DFT results

At the r2SCAN+rVV10 level, HfCp2Cl2 adsorbed on amorphous SiO2 with 4.1 OH per nm² (molecularly adsorbed at 0.69 per nm²) (remark: this method missed its lab check; one small patch, and a learned potential made the glass; the surface is metastable, as it has a lower form) shows an adsorption energy (negative if bound) of -1.27 eV.

According to rev-vdW-DF2, the CH2CHCHCO adsorbate on Rh(111) (remark: this method missed its lab check) has an adsorption energy (negative if bound) of -3.00 eV and a formation energy (against CH4(g), H2O(g) and H2(g)) of 3.42 eV.

According to vdW-DF2, CHF3/O-terminated TiN(111), O filling the next N layer, one in three O bearing H (molecularly adsorbed at 1.08 per nm²) (remark: not checked against measurements; an idealized termination) has an adsorption energy (negative if bound) of -0.38 eV.

According to r2SCAN+rVV10, benzotriazole adsorbed on Ru(0001), with a full layer of H in fcc hollows (molecularly adsorbed at 0.99 per nm²) (remark: not checked against measurements) has an adsorption energy (negative if bound) of -0.79 eV.